DFT results

Crystal; Space group; System; Theory; Result; measured
wurtzite zinc sulphide; No. 186; -; DFT-PBEsol; softest optical mode frequency at q = 0 (negative if unstable) 68.76 cm^-1; -
NiAs-type PtSn; P63/mmc; +1.5% biaxial strain in the (0001) plane, other dimensions held; DFT-r2SCAN; softest optical mode frequency at q = 0 (negative if unstable) 64.72 cm^-1; -
Y3CdN; No. 221; -; DFT-HSE06; softest optical mode frequency at q = 0 (negative if unstable) 102.2 cm^-1; -
NaCsPH; No. 156; at 2 GPa; DFT-PBEsol; "softest optical mode frequency at q = 0 (negative if unstable) 109.9 cm^-1; ε∞ (isotropic average) 5.102; orientationally averaged refractive index in the long-wavelength limit 2.259"; -
SNF; No. 114; at 1 GPa; r2SCAN+D3(BJ); softest optical mode frequency at q = 0 (negative if unstable) 60.29 cm^-1; -
InBN2; No. 115; -; PET-MAD-S 1.6 (machine-learned potential); softest optical mode frequency at q = 0 (negative if unstable) 243.3 cm^-1; -
SiC; Imm2; -; DFT-r2SCAN; "softest optical mode frequency at q = 0 (negative if unstable) 268.0 cm^-1; Tr(κL)/3 at 300 K 218.8 W/m-K; isotopically pure lattice thermal conductivity κ_pure at 300 K, averaged over x, y and z 239.2 W/m-K"; SiC (4H, P63mc): thermal conductivity = 4.9 W/(cm K) (very high purity, lightly n-type)
V3S5Se; No. 156; -; rVV10; softest optical mode frequency at q = 0 (negative if unstable) 25.31 cm^-1; -
ordered In0.6Ga0.4P; No. 160; -; DFT-PBEsol; "softest optical mode frequency at q = 0 (negative if unstable) 41.36 cm^-1; Tr(κL)/3 at 300 K 31.86 W/m-K; phonon thermal conductivity perpendicular to the c-axis at 300 K 34.28 W/m-K; isotopically pure lattice thermal conductivity κ_pure at 300 K, averaged over x, y and z 32.52 W/m-K"; -
Ga2Cu2Zr; No. 139; -; DFT-HSE06; softest optical mode frequency at q = 0 (negative if unstable) 90.56 cm^-1; -
Hf2MoIn; P4/mmm; at 4 GPa; DFT-r2SCAN; softest optical mode frequency at q = 0 (negative if unstable) 96.15 cm^-1; -
CuNa4RbO2Se; No. 123; on the lattice of KNa4CuO2Se; r2SCAN+D3(BJ); "softest optical mode frequency at q = 0 (negative if unstable) 62.21 cm^-1; ε∞ (isotropic average) 3.423; orientationally averaged refractive index in the long-wavelength limit 1.850; birefringence Δn (ne − no) 0.024"; -
mercurous iodide; No. 139; -; rVV10; softest optical mode frequency at q = 0 (negative if unstable) 15.22 cm^-1; -
silver indium telluride; No. 122; +0.75% uniaxial strain along [110]; DFT-HSE06; softest optical mode frequency at q = 0 (negative if unstable) 32.30 cm^-1; -
Cd3Mg2Se2Te3; No. 44; at 4 GPa; DFT-r2SCAN; "softest optical mode frequency at q = 0 (negative if unstable) 24.21 cm^-1; ε∞ (isotropic average) 5.995; orientationally averaged refractive index in the long-wavelength limit 2.449"; -
ZnAgCuSiSTe3; No. 1; -0.8% biaxial strain in the (001) plane; DFT-r2SCAN; softest optical mode frequency at q = 0 (negative if unstable) 43.81 cm^-1; -